According to RPBE on rescaled r2SCAN geometries, N at a vacancy trap on the B sublattice of hexagonal hafnium diboride in P6/mmm (remark: not checked against measurements) has a base-10 logarithm of the number of vacancies per host atom needed to bind half of the nitrogen atoms at 100 °C of -37.7, a base-10 logarithm of the number of vacancies per host atom needed to bind half of the nitrogen atoms at 400 °C of -21.2 and a base-10 logarithm of the number of vacancies per host atom needed to bind half of the nitrogen atoms at 800 °C of -13.6.